Simulation summary

According to transition-state theory on optB88-vdW//r2SCAN+rVV10 (no better than guessing on published processes), the initial uptake of tricarbonyl(trimethylenemethane)ruthenium after the inhibitor aniline (100 Pa; a layer with a one-molecule gap in each cell wherever it stays) on bare TiN(100) versus amorphous Si3N4 with 4.3 NH2 and 4.3 NH per nm² (precursor at 10 Pa) (remark: r2SCAN+rVV10 missed its lab check on sticking probabilities; first steps on ideal surfaces, not a film's selectivity; one patch of a glass that a learned potential made; the limits are for a further step that takes 1 s or no time; the slab has a lower form; this approach missed its lab check on selectivity; uptake on TiN(100) is rough) has a lower limit of log10 of the uptake rate on TiN(100) over that on Si3N4 (150 °C) of -10.6, a lower limit of log10 of the uptake rate on TiN(100) over that on Si3N4 (250 °C) of -11.1, a lower limit of log10 of the uptake rate on TiN(100) over that on Si3N4 (350 °C) of -11.4, a upper limit of log10 of the uptake rate on TiN(100) over that on Si3N4 (150 °C) of 2.5, a upper limit of log10 of the uptake rate on TiN(100) over that on Si3N4 (250 °C) of 3.0 and a upper limit of log10 of the uptake rate on TiN(100) over that on Si3N4 (350 °C) of 2.2.